r²SCAN predicts that cubic C4TaTi3 (space group Pm-3m) has a resistivity rise at 300 K of 0.50 % per K, a resistivity at 77 K of 0.90 μΩ cm, a resistivity of 8nm wire along best of three axes at 300 K of 21 μΩ cm, a current weighted mean free path at 300 K of 9.7 nm, a Drude lifetime at 300 K of 13 fs and an electronic thermal conductivity by Wiedemann Franz at 300 K of 52 W/(m K).

PBEsol + spin-orbit coupling predicts that orthorhombic CoSbTe (space group Pmn2_1) has a resistivity rise at 300 K of 0.38 % per K, a resistivity at 77 K of 3.3 μΩ cm, a resistivity of 8nm wire along best of three axes at 300 K of 49 μΩ cm, a current weighted mean free path at 300 K of 18 nm, a Drude lifetime at 300 K of 36 fs and an electronic thermal conductivity by Wiedemann Franz at 300 K of 30 W/(m K).

r²SCAN predicts that tetragonal Cu2Ge2Y (space group I4/mmm) has a resistivity rise at 300 K of 0.36 % per K, a resistivity at 77 K of 2.3 μΩ cm, a resistivity of 8nm wire along best of three axes at 300 K of 37 μΩ cm, a current weighted mean free path at 300 K of 15 nm, a Drude lifetime at 300 K of 16 fs and an electronic thermal conductivity by Wiedemann Franz at 300 K of 53 W/(m K).

PBEsol + spin-orbit coupling gives HfAuGa (space group P-6m2) a resistivity rise at 300 K of 0.35 % per K, a resistivity at 77 K of 9.5 μΩ cm, a resistivity of 8nm wire along best of three axes at 300 K of 85 μΩ cm, a current weighted mean free path at 300 K of 10 nm, a Drude lifetime at 300 K of 15 fs and an electronic thermal conductivity by Wiedemann Franz at 300 K of 15 W/(m K).

r²SCAN predicts that cubic Cu5Zr (space group F-43m) has a resistivity rise at 300 K of 0.36 % per K, a resistivity at 77 K of 5.3 μΩ cm, a resistivity of 8nm wire along best of three axes at 300 K of 45 μΩ cm, a current weighted mean free path at 300 K of 3.7 nm, a Drude lifetime at 300 K of 8.5 fs and an electronic thermal conductivity by Wiedemann Franz at 300 K of 23 W/(m K).

PBEsol + spin-orbit coupling predicts that hexagonal AuGaZr (space group P-6m2) has a resistivity rise at 300 K of 0.35 % per K, a resistivity at 77 K of 9.5 μΩ cm, a resistivity of 8nm wire along best of three axes at 300 K of 89 μΩ cm, a current weighted mean free path at 300 K of 9.6 nm, a Drude lifetime at 300 K of 16 fs and an electronic thermal conductivity by Wiedemann Franz at 300 K of 14 W/(m K).

r²SCAN gives orthorhombic Mo2PtRh (space group Pmm2) a resistivity rise at 300 K of 0.37 % per K, a resistivity at 77 K of 1.4 μΩ cm, a resistivity of 8nm wire along best of three axes at 300 K of 15 μΩ cm, a current weighted mean free path at 300 K of 8.6 nm, a Drude lifetime at 300 K of 12 fs and an electronic thermal conductivity by Wiedemann Franz at 300 K of 63 W/(m K).

PBEsol + spin-orbit coupling predicts that hexagonal In2Ni3Sn (space group P6/mmm) has a resistivity rise at 300 K of 0.36 % per K, a resistivity at 77 K of 1.6 μΩ cm, a resistivity of 8nm wire along best of three axes at 300 K of 12 μΩ cm, a current weighted mean free path at 300 K of 14 nm, a Drude lifetime at 300 K of 21 fs and an electronic thermal conductivity by Wiedemann Franz at 300 K of 75 W/(m K).

r²SCAN gives tetragonal Ge3LaRh (space group I4mm) a resistivity rise at 300 K of 0.36 % per K, a resistivity at 77 K of 4.2 μΩ cm, a resistivity of 8nm wire along best of three axes at 300 K of 41 μΩ cm, a current weighted mean free path at 300 K of 8.5 nm, a Drude lifetime at 300 K of 12 fs and an electronic thermal conductivity by Wiedemann Franz at 300 K of 29 W/(m K).

r²SCAN predicts that monoclinic C3Hf2Zr2 (space group C2/m) has a resistivity rise at 300 K of 0.46 % per K, a resistivity at 77 K of 2.1 μΩ cm, a resistivity of 8nm wire along best of three axes at 300 K of 28 μΩ cm, a current weighted mean free path at 300 K of 8.2 nm, a Drude lifetime at 300 K of 15 fs and an electronic thermal conductivity by Wiedemann Franz at 300 K of 31 W/(m K).

PBEsol gives orthorhombic STi2 (space group Pnnm) a resistivity rise at 300 K of 0.40 % per K, a resistivity at 77 K of 7.5 μΩ cm, a resistivity of 8nm wire along best of three axes at 300 K of 77 μΩ cm, a current weighted mean free path at 300 K of 2.9 nm, a Drude lifetime at 300 K of 12 fs and an electronic thermal conductivity by Wiedemann Franz at 300 K of 8.7 W/(m K).

r²SCAN predicts that thiospinel nickel cobalt sulfide has a resistivity rise at 300 K of 0.41 % per K, a resistivity at 77 K of 4.2 μΩ cm, a resistivity of 8nm wire along best of three axes at 300 K of 60 μΩ cm, a current weighted mean free path at 300 K of 6.0 nm, a Drude lifetime at 300 K of 14 fs and an electronic thermal conductivity by Wiedemann Franz at 300 K of 16 W/(m K).

PBEsol + spin-orbit coupling gives tetragonal BiLaS (space group P4/nmm) a resistivity rise at 300 K of 0.35 % per K, a resistivity at 77 K of 2.7 μΩ cm, a resistivity of 8nm wire along best of three axes at 300 K of 44 μΩ cm, a current weighted mean free path at 300 K of 23 nm, a Drude lifetime at 300 K of 21 fs and an electronic thermal conductivity by Wiedemann Franz at 300 K of 53 W/(m K).

r²SCAN predicts that orthorhombic C3OTi4 (space group Cmmm) has a resistivity rise at 300 K of 0.50 % per K, a resistivity at 77 K of 0.75 μΩ cm, a resistivity of 8nm wire along best of three axes at 300 K of 22 μΩ cm, a current weighted mean free path at 300 K of 7.9 nm, a Drude lifetime at 300 K of 13 fs and an electronic thermal conductivity by Wiedemann Franz at 300 K of 45 W/(m K).

r²SCAN predicts that tetragonal Mn5Nb4Ti (space group P4/mmm) has a resistivity rise at 300 K of 0.39 % per K, a resistivity at 77 K of 0.62 μΩ cm, a resistivity of 8nm wire along best of three axes at 300 K of 21 μΩ cm, a current weighted mean free path at 300 K of 26 nm, a Drude lifetime at 300 K of 36 fs and an electronic thermal conductivity by Wiedemann Franz at 300 K of 120 W/(m K).

r²SCAN predicts that tetragonal CuSb2Tb (space group P4/nmm) has a resistivity rise at 300 K of 0.35 % per K, a resistivity at 77 K of 4.0 μΩ cm, a resistivity of 8nm wire along best of three axes at 300 K of 35 μΩ cm, a current weighted mean free path at 300 K of 9.7 nm, a Drude lifetime at 300 K of 9.2 fs and an electronic thermal conductivity by Wiedemann Franz at 300 K of 36 W/(m K).